Compound  Symmetry  Method  Remark  Result
BaSrMg2In6  C222  DFT (LDA)  -  density of states within about 0.2 eV of the Fermi energy 0.310 states/eV per atom
Cl2 Mg2 O1 S1  C2  r²SCAN+D3(BJ)  doubtful  effective mass of electrons 0.49 m0